Simulation summary

vdW-DF2 gives Sb₄Se₃ in C2/m an electronic density of states near the Fermi level (within about 0.4 eV) of 0.124 states/eV per atom.

PBEsol predicts that a neutral missing Al atom (v_Al) (11-fold site) in Ir₂CoAl₄ in R3̄m (28-atom cell) has an electronic density of states near the Fermi level (within about 0.4 eV) of 0.592 states/eV per atom.

SOGGA predicts that the (100) surface of BeZnGe2As4 in I-4 (13.8 Å film) has an ionisation energy of 5.0 eV.

HSEsol gives a (112̄0)-oriented surface of La₄In₃ in R3̄ (14.6 Å film) a WF of 2.7 eV.

PET-OMat-S (machine-learned potential) gives NiRu₃Co₄Si₃Ge in Pm a mean atomic volume of 12 Å³/atom.

PET-MAD-S 1.6 (machine-learned potential) predicts that FrNa2AsS4 in I-42m has a lowest optical phonon frequency at Γ (imaginary shown as negative) of 30.49 cm-1.

r²SCAN gives Sn on the As site (Sn_As) in VPd₅As in P4/mmm (1 in 4) a length of lattice vector a of 3.959 Å, a c-axis length of 7.036 Å, an average of the 8 shortest interatomic distances from the doping site of 2.600 Å and a relative change in volume per atom of 1.663 %.

r²SCAN gives CoNi₂Au₆Ga₆ in R3 a mean atomic volume of 17 Å³/atom.